DFT results

- CsPt₃RbS₄ [Fmm2]: HSE06@PBE calculated energy band gap 2.6 eV